Calculated properties

tetragonal YZrAs (yttrium zirconium arsenide) (space group P4/nmm), (100) surface plane, 4.1-Å-thick slab by MS0 -> work function Φ 3.38 eV
Y2NiAl8 (space group P4/mmm), neutral Al-on-Y antisite, 33-atom cell, from the pure elements by HSE06 (remark: doubtful: it includes the strain energy of another functional's geometry) -> defect formation energy 2.87 eV